DFT results

- Sr<sub>5</sub>Se<sub>4</sub>Te [I4/m]: PBEsol long-wavelength refractive index (mean over directions) 2.362, birefringence (extraordinary less ordinary index) -0.001